Computed values

Within r²SCAN on HSE06 geometries, an iron interstitial defect (Fe(i)) in beta-trisilicon tetranitride (P63/m) (charge +1, spin 3/2, about S6 symmetry, nucleus: Fe with 6 N at 2.44 Å, part of the defect and with the most spin) is found to have a spin density integrated over the atom's Voronoi cell of 2.914 electrons.
the gas-phase reaction MoOF → MoO + F was studied in a collision-limit estimate on ωB97M-V//PBE0-D3(BJ) with Lindemann falloff (remark: not checked against measurements), where its upper-limit log10 k (k in s⁻¹) at 300 °C with 100 Pa of N2 as bath gas equals -43.3.
gaseous HfCl2(OSiMe3) (name: dichloro(trimethylsiloxo)hafnium) was studied in ωB97M-V//ωB97X-D3(BJ) (remark: not checked against measurements), where its EA_ad equals 1.07 eV.
an extra Ca atom in organosilicate glass (SiCOH) with CH2 as a quarter of its bridges (charge +2, mean over cells) was studied in r2SCAN (remark: not checked against measurements; the glass is a bond-switching model), where its barrier for 10 Å migration out of its deepest site equals 1.54 eV.
Within HSE06, an O vacancy in a stack of monoclinic HfO2(001) between Ti3AlC(001) electrodes (7.5 Å from the electrode's outer plane at interface 2, in the monoclinic HfO2, at a site bonded to 3 Hf, 7.5×10¹³ per cm²) (remark: one site in one model; includes a false magnetism of the electrode) is found to have a defect charge state with E_F aligned to the electrode Fermi level of 0.00 e, a defect-to-electrode electron transfer (Bader charge analysis) of 0.00 and a shortest Hf-Hf distance across the vacancy of 3.30 Å.
Within transition-state theory on ωB97M-V//r²SCAN+rVV10, AsH3 adsorbed on amorphous Al2O3 surface with an OH density of 7.2 nm⁻² (at a gas pressure of 10 Pa, in a 1.11 nm² simulation cell) (remark: not checked against measurements; one patch of a glass that a learned potential made; the slab has a lower form) is found to have a log10(θ) at adsorption-desorption equilibrium for the intact molecule, 250 °C, reactions ignored of -7.8.
formation of cyclo[CH(SiCl2)CHCHCHCH]* and Cl* from cyclo[CH(SiCl3)CHCHCHCH]* on the CoSi(100) facet with Co/Si termination was studied in r²SCAN+rVV10//rev-vdW-DF2 (remark: the same calculation in rev-vdW-DF2 missed its lab check; DFT didn't follow the whole path; the slab's lower magnetic state isn't used), where its transition-state energy relative to the adsorbed reactant equals 0.75 eV and its E_TS − E(gas-phase reactant) equals -1.01 eV.
Within optB88-vdW//r²SCAN+rVV10, the reaction MoO2(acac)2 → MoO2(acac)* + acac* (with further changes of bonds; MoO2(acac)2 = bis(acetylacetonato)dioxomolybdenum) on amorphous MoO3 surface bearing 4.1 OH groups per square nanometer, a model of the native oxide on Mo metal (cell footprint 1.46 nm²) (remark: not checked against measurements; one patch of a glass that a learned potential made) is found to have a final-state energy with products adsorbed, relative to reactants at infinite separation of -1.60 eV.
Within DD-r²SCAN, a boron dopant on a gallium site (BGa) in gallium mononitride (total spin moment of 1 μB in the +1 charge state and 0 μB in the 0 charge state) is found to have a (+/0) level relative to the valence band maximum of 0.44 eV and a (+/0) level's depth below the conduction band minimum of 3.25 eV.
Al(CH3)3Cl(a) → Al(CH3)2Cl(a) + CH3(a) on the cobalt (0001) surface was studied in rev-vdW-DF2 (remark: this method missed its lab check; a bond is so stretched that an adsorbate may be little more than its pieces; a reactant or product has no intact minimum), where its transition-state energy relative to the adsorbed reactant equals 0.04 eV.
Within r2SCAN, the Σ17 (223)[1-10] symmetric tilt grain boundary in rock-salt TaC (remark: not checked against measurements) is found to have a γ_GB of 2.256 J/m^2 and an excess volume per unit area of 0.24 Å.
dissociative electron attachment to gas-phase AsH2(CF3) producing AsH2⁻ and CF3 was studied in r²SCAN-D4//ωB97X-D3(BJ) (remark: not checked against measurements), where its thermochemical onset at 0 K equals 1.36 eV.